orthorhombic Al1 B7 N8 (space group Pmm2) | optB88-vdW (remark: doubtful) | average electron effective mass: 0.84 m₀